| Compound | System | Method | Remark | Result |
|---|---|---|---|---|
| a-In–Ga–Zn–O with cation ratio In:Ga:Zn = 5:1:3 | O atom (bonded to 2 In and 2 Zn at 1.95 to 2.19 Å) (the higher in coupling of 2 such), pristine structure from quench run 2 | LAK on r2SCAN geometries | such values missed their lab check; a learned potential made the glass | ¹⁷O quadrupolar coupling constant C_Q -1.07 MHz |
| amorphous In-Ga-Zn oxide (In:Ga:Zn = 2:3:1) | O atom (bonded to 3 Ga; 3.38 Å from the defect) at interstitial H (charge -1; as H on metal; nearest metals Zn at 1.6 Å, Ga at 2.6 Å, Ga at 2.7 Å, Ga at 3.1 Å and Ga at 3.1 Å) | DFT (r2SCAN) | such values missed their lab check; a learned potential made the glass; usually not the lowest form at this charge | ¹⁷O quadrupolar coupling constant C_Q 4.25 MHz; asymmetry parameter η of the electric field gradient tensor 0.60 |
| a-InGaZnO4 (low density, 5.24 g/cc) | O atom (bonded to 1 In, 1 Ga and 2 Zn at 1.96 to 2.17 Å), pristine structure from quench run 7 | LAK on r2SCAN geometries | such values missed their lab check; a learned potential made the glass | ¹⁷O quadrupolar coupling constant C_Q -1.33 MHz |
| a-InGaO (In:Ga = 1:2) | O atom (bonded to 1 In and 2 Ga at 1.83 to 2.13 Å), pristine structure from quench run 2 | r2SCAN with semicore states | such values missed their lab check; a learned potential made the glass | ¹⁷O quadrupolar coupling constant C_Q 4.66 MHz |
| amorphous In-Ga-Zn oxide (In:Ga:Zn = 2:2:1) | O atom (bonded to 2 In and 1 Ga at 1.81 to 2.50 Å), defect-free, quenched sample 3 | HSE06 on r2SCAN geometries | such values missed their lab check; a learned potential made the glass | ¹⁷O quadrupolar coupling constant C_Q 5.78 MHz |
| a-In–Ga–Zn–O with cation ratio In:Ga:Zn = 10:1:1 | O atom (bonded to 4 In; to 3 In without the defect; 2.72 Å from the defect) at an O vacancy holding two H (charge +2; as one H on metal and a hydroxyl; the missing O was bonded to 3 In and 1 Zn; nearest metals In at 1.9 Å, In at 2.3 Å, Zn at 2.6 Å, In at 2.8 Å and In at 3.4 Å) | HSE06 on r2SCAN geometries | such values missed their lab check; a learned potential made the glass | ¹⁷O quadrupolar coupling constant C_Q -2.37 MHz |
| a-In–Ga–Zn–O with cation ratio In:Ga:Zn = 2:1:1 | O atom (bonded to 4 In; 2.46 Å from the defect) at interstitial H (charge -1; as a hydroxyl; nearest metals Zn at 2.3 Å, In at 2.6 Å, In at 2.7 Å, In at 3.0 Å and In at 3.0 Å) | LAK on r2SCAN geometries | such values missed their lab check; a learned potential made the glass; it may ionize in a larger cell; metals trap two of the electrons, and in HSE06 such forms are almost never as stable as charge +1; the sign means little, as η is near 1 | ¹⁷O quadrupolar coupling constant C_Q 3.00 MHz |
| a-GaZnO (Ga:Zn = 2:1) | O atom (bonded to 2 Ga and 2 Zn at 1.90 to 2.19 Å), pristine structure from quench run 1 | LAK on r2SCAN geometries | such values missed their lab check; a learned potential made the glass | ¹⁷O quadrupolar coupling constant C_Q -3.53 MHz |
| a-InZnO (In:Zn = 1:1) | O atom (bonded to 1 In and 3 Zn; 2.98 Å from the defect) at an O vacancy holding two H (charge +2; as one H on metal and a hydroxyl; the missing O was bonded to 3 In and 1 Zn; nearest metals Zn at 1.9 Å, In at 2.2 Å, In at 2.2 Å, In at 2.7 Å and Zn at 3.3 Å) | DFT (r2SCAN) | such values missed their lab check; a learned potential made the glass; the structure isn't a minimum in HSE06 | ¹⁷O quadrupolar coupling constant C_Q -1.46 MHz; asymmetry parameter η of the electric field gradient tensor 0.53 |
| In2O3 in the amorphous state | O atom (bonded to 4 In at 2.06 to 2.45 Å) (the higher in coupling of 2 such), pristine structure from quench run 2 | HSE06 on r2SCAN geometries | such values missed their lab check; a learned potential made the glass | ¹⁷O quadrupolar coupling constant C_Q 3.15 MHz |
| a-In–Ga–Zn–O with cation ratio In:Ga:Zn = 1:4:1 | O atom (bonded to 2 Ga and 1 Zn; 3.28 Å from the defect) at interstitial H (charge -1; as a hydroxyl; nearest metals Ga at 2.4 Å, In at 2.4 Å, Ga at 2.6 Å, Ga at 2.7 Å and Ga at 3.3 Å) | DFT (r2SCAN) | such values missed their lab check; a learned potential made the glass; metals trap two of the electrons, and in HSE06 such forms are almost never as stable as charge +1; includes a lasting rearrangement of the glass; the sign means little, as η is near 1 | ¹⁷O quadrupolar coupling constant C_Q 3.38 MHz; asymmetry parameter η of the electric field gradient tensor 1 |
| a-In–Ga–Zn–O with cation ratio In:Ga:Zn = 1:1:4 | O atom (bonded to 1 In, 1 Ga and 1 Zn; 3.08 Å from the defect) at interstitial H (charge -1; as H on metal; nearest metals In at 1.8 Å, Ga at 2.4 Å, Zn at 2.6 Å, Zn at 2.7 Å and Ga at 3.3 Å) | DFT (r2SCAN) | such values missed their lab check; a learned potential made the glass; usually not the lowest form at this charge; the sign means little, as η is near 1 | ¹⁷O quadrupolar coupling constant C_Q -3.75 MHz; asymmetry parameter η of the electric field gradient tensor 0.95 |
| a-InZnO (In:Zn = 1:5) | O atom (bonded to 4 Zn at 1.93 to 2.03 Å), pristine structure from quench run 2 | HSE06 on r2SCAN geometries | such values missed their lab check; a learned potential made the glass | ¹⁷O quadrupolar coupling constant C_Q -2.20 MHz |
| a-In–Ga–Zn–O with cation ratio In:Ga:Zn = 3:1:2 | O atom (bonded to 3 In at 2.09 to 2.18 Å), pristine structure from quench run 5 | r2SCAN with semicore states | such values missed their lab check; a learned potential made the glass | ¹⁷O quadrupolar coupling constant C_Q 3.33 MHz |
| amorphous In-Ga oxide (In:Ga = 1:1) | O atom (bonded to 2 In and 2 Ga; 2.88 Å from the defect) at an O vacancy holding one H (charge -1; as H on metal; the missing O was bonded to 4 In; nearest metals In at 2.1 Å, In at 2.3 Å, In at 2.3 Å, In at 2.6 Å and Ga at 3.1 Å) | LAK on r2SCAN geometries | such values missed their lab check; a learned potential made the glass; it may ionize in a larger cell; metals trap two of the electrons, and in HSE06 such forms are almost never as stable as charge +1 | ¹⁷O quadrupolar coupling constant C_Q -1.58 MHz |
| amorphous In-Ga-Zn oxide (In:Ga:Zn = 4:2:3) | O atom (bonded to 3 In and 1 Zn; 3.35 Å from the defect) at an O vacancy holding two H (charge +2; as one H on metal and a hydroxyl; the missing O was bonded to 3 In; nearest metals In at 2.1 Å, In at 2.5 Å, Zn at 2.8 Å, In at 2.9 Å and Zn at 3.4 Å) | DFT (r2SCAN) | such values missed their lab check; a learned potential made the glass | ¹⁷O quadrupolar coupling constant C_Q 3.11 MHz; asymmetry parameter η of the electric field gradient tensor 0.48 |
| amorphous In-Ga oxide (In:Ga = 3:1) | O atom (bonded to 2 In and 1 Ga; 2.95 Å from the defect) at an O vacancy holding one H (charge +1; as H on metal; the missing O was bonded to 3 In and 1 Ga; nearest metals In at 2.1 Å, In at 2.4 Å, In at 2.5 Å, Ga at 3.2 Å and Ga at 3.4 Å) | LAK on r2SCAN geometries | such values missed their lab check; a learned potential made the glass; includes a lasting rearrangement of the glass | ¹⁷O quadrupolar coupling constant C_Q 4.62 MHz |
| a-In–Ga–Zn–O with cation ratio In:Ga:Zn = 1:1:2 | O atom (bonded to 1 In and 2 Ga at 1.80 to 2.16 Å), pristine structure from quench run 3 | r2SCAN with semicore states | such values missed their lab check; a learned potential made the glass | ¹⁷O quadrupolar coupling constant C_Q 4.61 MHz |
| a-In–Ga–Zn–O with cation ratio In:Ga:Zn = 3:1:1 | O atom (bonded to 3 In and 1 Ga; 2.81 Å from the defect) at an O vacancy (charge 0; the missing O was bonded to 3 In and 1 Ga; nearest metals In at 2.1 Å, In at 2.1 Å, Ga at 2.2 Å, In at 2.4 Å and In at 2.6 Å) | LAK on r2SCAN geometries | such values missed their lab check; a learned potential made the glass; it may ionize in a larger cell; the sign means little, as η is near 1 | ¹⁷O quadrupolar coupling constant C_Q -3.19 MHz |